According to optB88-vdW, hexagonal MoSeTe (space group No. 187) (under uniaxial strain of +0.75% in the [1-100] direction) has a V/N of 24.4 Å³ per atom.